rhombohedral antimony
functional: optB86b-vdW
remark: doubtful
mean density of states in a window of roughly ±0.4 eV centred on EF: 0.171 states/eV per atom

ordered CuZnAs0.25P0.75 (space group P-43m, No. 215)
functional: DFT-PBEsol
mean density of states in a window of roughly ±0.4 eV centred on EF: 0.092 states/eV per atom

SnMoS5 (space group Pmn21, No. 31)
functional: DFT-PBEsol
mean density of states in a window of roughly ±0.4 eV centred on EF: 0.386 states/eV per atom

AuAg9In2 (space group P4/mmm), +2.4% biaxial strain in the (100) plane
functional: DFT (LDA)
mean density of states in a window of roughly ±0.4 eV centred on EF: 0.261 states/eV per atom

cupric oxide (CuO) (space group P63/mmc, No. 194), under 3 GPa pressure
functional: DFT-PBE
remark: doubtful
mean density of states in a window of roughly ±0.4 eV centred on EF: 0.940 states/eV per atom

Zr3Si (space group P42/n, No. 86)
functional: DFT-PBEsol
mean density of states in a window of roughly ±0.4 eV centred on EF: 0.970 states/eV per atom

W5Mo2C7 (space group Cm, No. 8), +3.6% [001] uniaxial strain
functional: r2SCAN+SOC
mean density of states in a window of roughly ±0.4 eV centred on EF: 0.163 states/eV per atom

VMo4Si10 (space group I4/mmm)
functional: DFT-PBEsol
mean density of states in a window of roughly ±0.4 eV centred on EF: 0.206 states/eV per atom

CoCu5Sn6 (space group R-3, No. 148), (0001) in-plane biaxial strain of +3%, no out-of-plane cell relaxation
functional: DFT-PBE
mean density of states in a window of roughly ±0.4 eV centred on EF: 0.517 states/eV per atom
energy difference ΔE with respect to the unstrained lattice: 17.45 meV/atom
half-trace of the in-plane stress tensor (compression negative): 4.971 GPa

Ta2NbMoCo8 (space group P3m1), +2.4% biaxial strain in the (0001) plane
functional: PW91
mean density of states in a window of roughly ±0.4 eV centred on EF: 1.494 states/eV per atom
spin polarisation in the vicinity of the Fermi level: -11.95 %
maximum atom-resolved spin moment: 1.263 Bohr magnetons

cubic BaFeO3 (space group Pm-3m), spins alternating (001) planes
functional: BLYP
mean density of states in a window of roughly ±0.4 eV centred on EF: 0.273 states/eV per atom
maximum atom-resolved spin moment: 3.110 Bohr magnetons
ΔE relative to the FM-initialized calculation: 48.21 meV per Fe atom

ordered HfTa0.5Nb0.5C2 (space group C2/m, No. 12)
functional: DFT-PBE
mean density of states in a window of roughly ±0.4 eV centred on EF: 0.294 states/eV per atom

FeI2 (space group P-3m1), +1% uniaxial strain along [11-20]
functional: r2SCAN+rVV10
mean density of states in a window of roughly ±0.4 eV centred on EF: 0.759 states/eV per atom
maximum atom-resolved spin moment: 3.508 Bohr magnetons
energy difference ΔE with respect to the unstrained lattice: 0.519 meV/atom
stress along the uniaxial loading direction (positive for tension): 0.545 GPa
experimental value: unstrained FeI2 (CdI2 type, P-3m1): ordered moment = 3.7 μB (for Fe)

ordered Ni2Ge0.25Si0.75 (space group Imm2, No. 44)
functional: DFT-PBEsol
mean density of states in a window of roughly ±0.4 eV centred on EF: 0.508 states/eV per atom

SnGeSe4 (space group P21/c), +1.6% uniaxial strain along [010]
functional: DFT-PBEsol
remark: doubtful
mean density of states in a window of roughly ±0.4 eV centred on EF: 0.229 states/eV per atom

Hf3NbO8 (space group Pmm2, No. 25), -1.5% [001] uniaxial strain
functional: DFT-PBE
remark: doubtful
mean density of states in a window of roughly ±0.4 eV centred on EF: 0.306 states/eV per atom